Calculated properties

crystal	space group	case	method	remark	result
ordered In0.5Ga0.5N	P3m1	substitutional C on the N site (CN) (site 3 of 6), 1 in 18	PBEsol	-	a-axis length 3.354 Å; lattice parameter c 16.57 Å; average bond length at the dopant site (4 nearest neighbors) 2.053 Å; relative change in volume per atom 0.417 %
ordered AlP0.4As0.6(100) surface	I-4m2	7.9 Å film	LDA	doubtful: it includes the strain energy of another functional's geometry	surface energy σ 0.98 J m⁻²
wurtzite aluminium phosphide(10-10) surface	P6_3mc	6.7 Å film	HSE06	-	ionisation energy 6.26 eV
VHfSi4	Amm2	-	PBE	-	electronic DOS in a window of about ±0.2 eV centered on the Fermi energy 0.608 states/eV per atom